Calculated properties

r2SCAN+rVV10 gives antipolar orthorhombic (Pbca) ZrO2 with Ca on 3.12% of the cation sites and compensating vacancies on 1.56% of the O sites (clamped to the polar phase's (111) plane at +3% biaxial strain, in its own lowest orientation, one quasi-random Zr31CaO63 cell) (remark: not checked against measurements) a shortest edge of the pseudocubic cell of 5.121 Å, a middle edge of the pseudocubic cell of 5.158 Å and a longest edge of the pseudocubic cell of 5.335 Å.